Computed values

HSE06+D3(BJ) run on 1T-niobium disulfide, vanadium substituting for Nb, substituted fraction x = 1/9 finished: N(E) within ~0.4 eV of EF = 0.342 states/eV per atom, spin polarisation near the Fermi level = -1.26 %, largest local magnetic moment (spin contribution) = 2.015 μ_B